Simulation summary

According to DFT (PBEsol), the band of the Si-O stretch of OH bonded to Hf and Si (mixed with the torsion of OH bonded to Si; 2 modes per cell) at the reacting site before the step Hf-O-H* + Ti(OMe)4 → Hf-O-Ti(OMe)3* + MeOH (earlier: HfCl4 binds at O-H and loses Cl as HCl, then H2O replaces the grafted group's Cl with OH, releasing HCl (three times)) on hydroxylated (101) face of α-cristobalite SiO2 with 4.9 OH nm⁻² present as single silanols (1.6 nm² cell) (remark: such values missed their lab check in r2SCAN+rVV10) has an intensity-weighted band centre (harmonic) of 846 cm⁻¹.
According to rev-vdW-DF2, the band of the antisymmetric deformation of CH3 bonded to Ga and Mo (the lower in wavenumber of 2 such; one mode per cell) at the reacting site after the step GaMe3 → GaMe2* + Me* on bare molybdenum (110) substrate (1.1 nm² cell) (remark: such values missed their lab check in r2SCAN+rVV10; the product may have lower forms) has a harmonic frequency of 1319 cm⁻¹.
At the rev-vdW-DF2 level, the band of the rock of CH3 bonded to Ga (mixed with the Ga-O stretch of OH bonded to Ga; the lower in wavenumber of 2 such; 2 modes per cell) at the reacting site before the step O-GaMe2* + H2O → O-GaMe(OH)* + CH4 (earlier: GaMe3 binds at O-H and loses Me as CH4) on amorphous InGaZnO4 with 6.9 OH per nm² (1.2 nm² cell) (remark: such values missed their lab check in r2SCAN+rVV10; one small patch, and a learned potential made the glass) shows an intensity-weighted band centre (harmonic) of 677 cm⁻¹.
At the DFT (PBEsol) level, the band of the C-C stretch of CH3 bonded to C (mixed with the rock of CH3 bonded to C; N-C stretch of CH2 bonded to C and N; the lower in wavenumber of 2 such; 3 modes per cell) at the reacting site after the step Ge-H* + Hf(NEtMe)4 → Ge-Hf(NEtMe)3* + HNEtMe on Ge(100)-(2×1), with one H on each dimer atom (1.3 nm² cell) (remark: the product may have lower forms) shows an intensity-weighted band centre (harmonic) of 878 cm⁻¹.
At the r2SCAN+rVV10 level, the band of the rock of CH3 bonded to C (the 3rd highest in wavenumber of 4 such; 2 modes per cell) at the reacting site after the step AlMe2(OiPr) → AlMe(OiPr)* + Me* on bare ruthenium (0001) substrate (1.0 nm² cell) (remark: such values missed their lab check in r2SCAN+rVV10; the product may have lower forms) shows an intensity-weighted band centre (harmonic) of 908 cm⁻¹ and a harmonic freq. (deuterated, H → D) of 690 cm⁻¹.
According to r2SCAN+rVV10, the band of the bend of OH bonded to two Al (the 3rd highest in wavenumber of 3 such; one mode per cell) at the reacting site after the step O-SiMe3* + Al2Me6 → O-Al2Me5* + SiMe4 (earlier: SiMe3(NMe2) binds at O-H and loses NMe2 as HNMe2) on hydroxylated α-Al2O3(0001) (15.3 bridging OH/nm²) (1.4 nm² cell) (remark: such values missed their lab check in r2SCAN+rVV10; the product may have lower forms; less sure, as it couples to atoms that were held) has a harmonic frequency of 811 cm⁻¹ and a harmonic freq. (deuterated, H → D) of 642 cm⁻¹.
According to DFT (r2SCAN), Al on Zn's site next to Na on Zn's site in wurtzite ZnO [P63mc] (charge 0, C1 symmetry, local vibrational mode: the 5th highest of 7, in a phonon gap) (remark: its lab check passed, but had no case like this) has a harmonic vibrational frequency of 325 cm⁻¹.
At the rev-vdW-DF2 level, the band of the wag of GeH2 bonded to Ge and Si (mixed with the bend of SiH bonded to three Si; one mode per cell) at the reacting site after the step Ge2H6(g) → Ge2H5* + H* (at two bonded surface atoms (bare Si and bare Si)) on Si(110) with adsorbed H covering the rest of the surface (1.3 nm² cell) (remark: the product may have lower forms) shows a harmonic frequency of 599 cm⁻¹.
According to DFT (PBEsol), the band of the N-H stretch of hydrogen-bonded NH bonded to two Si (one mode per cell) at the reacting site after the step N-H* + SiMe3(NMe2) → N-SiMe3* + HNMe2 on β-Si3N4(10-10) covered with NH2 (4.5 nm⁻²) and NH (4.5 nm⁻²) (1.3 nm² cell) (remark: such values missed their lab check in r2SCAN+rVV10; the product may have lower forms) has a harmonic frequency of 3177 cm⁻¹.
At the HSE06 at r2SCAN's lattice level, the (H_i–W_Hf) defect complex in monoclinic HfO2 [#14] (charge 0, C1 symmetry, local vibrational mode: the 2nd highest of 3, a bend or wag of H across its bond to W) shows a harmonic vibrational frequency of 1260 cm⁻¹.
At the RPBE at r2SCAN's lattice level, the (N_O–Mg_Al) defect complex in rhombohedral LaAlO3 (charge +2, C1 symmetry, local vibrational mode: the highest of 2 found about its light atoms) (remark: its lab check passed, but had no case like this) shows a harmonic vibrational frequency of 886 cm⁻¹.
At the DFT (r2SCAN) level, the (Mg_Al–B_Al) defect complex in AlN (aluminum nitride) (charge 0, Cs symmetry, local vibrational mode: the 2nd highest of 3) (remark: may lie within the host's longitudinal optical band) shows a harmonic vibrational frequency of 930 cm⁻¹ and a harmonic LVM frequency for ¹⁰B instead of ¹¹B at the defect B site of 954 cm⁻¹.
At the DFT (r2SCAN) level, the (Si_In–O_P) defect complex in InP (indium phosphide) (charge 0, Cs symmetry, local vibrational mode: the 5th highest of 8, mostly of atoms other than the defect's O and Si, in a phonon gap) (remark: its lab check passed, but had no case like this) shows a harmonic vibrational frequency of 286 cm⁻¹, an ω_harm (¹⁶O→¹⁸O at defect O) of 285 cm⁻¹ and a harmonic frequency with the defect's ²⁸Si replaced by ³⁰Si of 285 cm⁻¹.
According to DFT (r2SCAN), the (Si_C–Sc_Si) defect complex in 4H-SiC (4H polytype, charge +3, Cs symmetry, local vibrational mode: the 2nd highest of 3, mostly of atoms other than the defect's Si, in a phonon gap) (remark: its lab check passed, but had no case like this) has a harmonic vibrational frequency of 696 cm⁻¹.
At the RPBE at r2SCAN's lattice level, the (P_N–Mn_Ga) defect complex in GaN (gallium nitride) (charge 0, C3v symmetry, local vibrational mode: the highest of 2, mainly a stretch of Mn-P, in a phonon gap) (remark: its lab check passed, but had no case like this) shows a harmonic vibrational frequency of 463 cm⁻¹.
According to rev-vdW-DF2, the band of the skeletal bend at CH bonded to two C and Ru (mixed with the bend of CH bonded to two C and Ir; skeletal bend at Ru bonded to five C and three Ir; the higher in wavenumber of 2 such; 2 modes per cell) at the reacting site after the step RuCp2 → Ru(C5H5)* + C5H5* on bare Ir(111) (1.0 nm² cell) (remark: such values missed their lab check in r2SCAN+rVV10; the product may have lower forms) has an intensity-weighted band centre (harmonic) of 802 cm⁻¹.